Simulation summary

crystal  space group  case  theory  mean density of states in a window of roughly ±0.4 eV centred on E_F [states/eV per atom]
Zr2S3  P-31c, no. 163  Ta at the Zr position (site 2 of 3), 1 in every 16 substituted  LDA  0.474